First-principles data

r2SCAN run on indium-doped tetragonal ZrO2 (space group P42/nmc) with In on 6.25% of its cation sites and compensating vacancies on 1.56% of its O sites, clamped to the polar phase's (111) plane at +2% biaxial strain, in its own lowest orientation, one quasi-random Zr30In2O63 cell (remark: not checked against measurements; the tetragonal cell is distorted, and is tetragonal only on average) finished: direction-averaged optical permittivity = 4.95
LDA run on tetragonal (P42/nmc) Hf0.5Zr0.5O2 with Te on 3.12% of the cation sites, stress-free, one quasi-random Zr16Hf15TeO64 cell (remark: not checked against measurements) finished: direction-averaged optical permittivity = 5.54
LDA run on lead-doped tetragonal ZrO2 (space group P42/nmc) with Pb on 3.12% of its cation sites and compensating vacancies on 1.56% of its O sites, stress-free, one quasi-random Zr31PbO63 cell (remark: not checked against measurements) finished: direction-averaged optical permittivity = 5.66
r²SCAN+rVV10 run on calcium-doped tetragonal Hf0.25Zr0.75O2 (space group P42/nmc) with Ca on 3.12% of its cation sites and compensating vacancies on 1.56% of its O sites, stress-free, one quasi-random Zr24Hf7CaO63 cell (remark: not checked against measurements) finished: direction-averaged optical permittivity = 4.97
PBEsol run on polar orthorhombic (Pca21) ZrO2 with La on 6.25% of the cation sites and F on 3.12% of the anion sites, stress-free, one quasi-random Zr30La2O62F2 cell (remark: not checked against measurements) finished: direction-averaged optical permittivity = 5.40
PBEsol run on tetragonal (P42/nmc) HfO2 with Ta on 6.25% of the cation sites and N on 3.12% of the anion sites, stress-free, one quasi-random Hf30Ta2O62N2 cell (remark: not checked against measurements; the tetragonal cell is distorted, and is tetragonal only on average) finished: direction-averaged optical permittivity = 5.25
LDA run on scandium-doped tetragonal HfO2 (space group P42/nmc) with Sc on 18.8% of its cation sites and compensating vacancies on 4.69% of its O sites, stress-free, one quasi-random Hf26Sc6O61 cell (remark: not checked against measurements; the tetragonal cell is distorted, and is tetragonal only on average; nearer to cubic than to tetragonal) finished: direction-averaged optical permittivity = 5.10
PBEsol run on tetragonal (P42/nmc) Hf0.5Zr0.5O2 doped with 6.25 at.% Ti (cation basis), clamped to the polar phase's (111) plane at -2% biaxial strain, in its own lowest orientation, one quasi-random Hf15Zr15Ti2O64 cell (remark: not checked against measurements; the tetragonal cell is distorted, and is tetragonal only on average) finished: direction-averaged optical permittivity = 5.31
LDA run on HfO2 (Pca2₁) doped with Ti at 12.5% of the cation sublattice, stress-free, one quasi-random Hf28Ti4O64 cell (remark: not checked against measurements) finished: direction-averaged optical permittivity = 5.48
r²SCAN+rVV10 run on orthorhombic Pca2_1 ZrO2 with Gd and Ge on 12.5% and 6.25% of the cation sites and compensating V_O on 3.12% of the O sites, stress-free, one quasi-random Zr26Gd4Ge2O62 cell (remark: not checked against measurements; the polar phase is strongly distorted) finished: direction-averaged optical permittivity = 4.83
LDA run on orthorhombic Pca2_1 Hf0.5Zr0.5O2 with Al and Si on 6.25% and 3.12% of the cation sites and compensating V_O on 1.56% of the O sites, stress-free, one quasi-random Zr15Hf14Al2SiO63 cell (remark: not checked against measurements) finished: direction-averaged optical permittivity = 5.17
LDA run on Ga,F-codoped polar orthorhombic ZrO2 (Pca2₁) with Ga on 3.12% of cation sites and F on 1.56% of anion sites, stress-free, one quasi-random Zr31GaO63F cell (remark: not checked against measurements) finished: direction-averaged optical permittivity = 5.44
PBEsol run on Pca2₁ Hf0.25Zr0.75O2 with 12.5% Y on cation sites, compensated by vacancies on 3.12% of O sites, stress-free, one quasi-random Zr21Hf7Y4O62 cell (remark: not checked against measurements; a more distorted form of the stress-free polar phase is lower) finished: direction-averaged optical permittivity = 5.23
LDA run on neodymium-doped tetragonal ZrO2 (space group P42/nmc) with Nd on 12.5% of its cation sites and compensating vacancies on 3.12% of its O sites, stress-free, one quasi-random Zr28Nd4O62 cell (remark: not checked against measurements) finished: direction-averaged optical permittivity = 5.45
r²SCAN+rVV10 run on ZrO2 (Pca2₁) doped with Ge at 9.38% of the cation sublattice, stress-free, one quasi-random Zr29Ge3O64 cell (remark: not checked against measurements; the polar phase is strongly distorted) finished: direction-averaged optical permittivity = 4.96
LDA run on calcium-doped tetragonal Hf0.5Zr0.5O2 (space group P42/nmc) with Ca on 3.12% of its cation sites and compensating vacancies on 1.56% of its O sites, clamped to the polar phase's (111) plane at -3% biaxial strain, in its own lowest orientation, one quasi-random Zr16Hf15CaO63 cell (remark: not checked against measurements; the tetragonal cell is distorted, and is tetragonal only on average) finished: direction-averaged optical permittivity = 5.12
LDA run on barium-doped tetragonal Hf0.5Zr0.5O2 (space group P42/nmc) with Ba on 3.12% of its cation sites and compensating vacancies on 1.56% of its O sites, clamped to the polar phase's (001) plane at +3% biaxial strain, in its own lowest orientation, one quasi-random Zr16Hf15BaO63 cell (remark: not checked against measurements; the tetragonal cell is distorted, and is tetragonal only on average) finished: direction-averaged optical permittivity = 5.20
PBEsol run on Tm-doped monoclinic ZrO2 (P21/c) with Tm on 12.5% of cation sites and charge-compensating vacancies on 3.12% of O sites, stress-free, one quasi-random Zr28Tm4O62 cell (remark: not checked against measurements) finished: direction-averaged optical permittivity = 5.08
LDA run on monoclinic (P21/c) Hf0.25Zr0.75O2 with Ge on 6.25% of the cation sites, stress-free, one quasi-random Zr23Hf7Ge2O64 cell (remark: not checked against measurements) finished: direction-averaged optical permittivity = 5.19
LDA run on cation-anion co-doped m-ZrO2 (P21/c), Ta on 12.5% of cation sites, N on 6.25% of anion sites, stress-free, one quasi-random Zr28Ta4O60N4 cell (remark: not checked against measurements) finished: direction-averaged optical permittivity = 5.67
r²SCAN+rVV10 run on tetragonal (P42/nmc) Hf0.5Zr0.5O2 doped with 6.25 at.% C (cation basis), stress-free, one quasi-random Hf15Zr15C2O64 cell (remark: not checked against measurements; the tetragonal cell is distorted, and is tetragonal only on average) finished: direction-averaged optical permittivity = 4.75
PBEsol run on Sm-doped monoclinic ZrO2 (P21/c) with Sm on 18.8% of cation sites and charge-compensating vacancies on 4.69% of O sites, stress-free, one quasi-random Zr26Sm6O61 cell (remark: not checked against measurements) finished: direction-averaged optical permittivity = 5.08
r²SCAN+rVV10 run on aluminum-doped tetragonal ZrO2 (space group P42/nmc) with Al on 6.25% of its cation sites and compensating vacancies on 1.56% of its O sites, clamped to the polar phase's (001) plane at -2% biaxial strain, in its own lowest orientation, one quasi-random Zr30Al2O63 cell (remark: not checked against measurements) finished: direction-averaged optical permittivity = 4.99
r²SCAN+rVV10 run on yttrium-doped tetragonal ZrO2 (space group P42/nmc) with Y on 12.5% of its cation sites and compensating vacancies on 3.12% of its O sites, clamped to the polar phase's (111) plane at -2% biaxial strain, in its own lowest orientation, one quasi-random Zr28Y4O62 cell (remark: not checked against measurements) finished: direction-averaged optical permittivity = 4.94
PBEsol run on La,F-codoped polar orthorhombic ZrO2 (Pca2₁) with La on 3.12% of cation sites and F on 1.56% of anion sites, stress-free, one quasi-random Zr31LaO63F cell (remark: not checked against measurements) finished: direction-averaged optical permittivity = 5.47
LDA run on 25 cat% Zr-doped t-HfO2 (P42/nmc) with dopants filling, one after another, neighboring cation layers normal to the polar-phase a axis, stress-free, Hf24Zr8O64 cell (remark: not checked against measurements) finished: direction-averaged optical permittivity = 5.32
r²SCAN+rVV10 run on lanthanum-doped tetragonal HfO2 (space group P42/nmc) with La on 12.5% of its cation sites and compensating vacancies on 3.12% of its O sites, clamped to the polar phase's (111) plane at +2% biaxial strain, in its own lowest orientation, one quasi-random Hf28La4O62 cell (remark: not checked against measurements; the tetragonal cell is distorted, and is tetragonal only on average) finished: direction-averaged optical permittivity = 4.65
PBEsol run on Gd,F-codoped polar orthorhombic HfO2 (Pca2₁) with Gd on 3.12% of cation sites and F on 1.56% of anion sites, stress-free, one quasi-random Hf31GdO63F cell (remark: not checked against measurements) finished: direction-averaged optical permittivity = 5.09
r2SCAN run on m-HfO2 (space group P21/c) with substitutional Al at 6.25% and Sc at 6.25% of cation sites plus charge-compensating vacancies at 3.12% of O sites, stress-free, one quasi-random Hf28Al2Sc2O62 cell (remark: not checked against measurements) finished: direction-averaged optical permittivity = 4.42
LDA run on monoclinic HfO2, space group P21/c, stress-free (remark: not checked against measurements) finished: direction-averaged optical permittivity = 4.98
LDA run on tetragonal Hf0.5Zr0.5O2 in P42/nmc with Y at 6.25% and Ge at 3.12% of the cation sites and O vacancies at 1.56% of the O sites for charge neutrality, stress-free, one quasi-random Zr15Hf14Y2GeO63 cell (remark: not checked against measurements) finished: direction-averaged optical permittivity = 5.29
r²SCAN+rVV10 run on tetragonal P42/nmc Hf0.5Zr0.5O2, clamped to the polar phase's (011) plane at -1% biaxial strain, in its own lowest orientation, one quasi-random Hf16Zr16O64 cell (remark: not checked against measurements) finished: direction-averaged optical permittivity = 4.93